Calculated properties

SnGe2Se3 (P2_1/m, monoclinic) | vdW-DF-C09 (remark: doubtful: it includes the strain energy of another functional's geometry) | formation energy per atom: -0.31 eV atom⁻¹
Rn (Im-3m, cubic) | HSE06+D3 | unit cell dimension a: 5.357 Å | crystallographic density D_x: 4.796 g/cc | average nearest-neighbor distance: 4.639 Å | min. Rn–1NN distance: 4.639 Å | maximum distance from Rn to its first-shell neighbors: 4.639 Å
TiNi3Ge2 (P63/mmc), -1.6% uniaxial strain along [0001] | TM | calculated E_g: 0.00 eV
Rh7Zn (Fm-3m) | WC | mean atomic volume: 13.6 Å³ per atom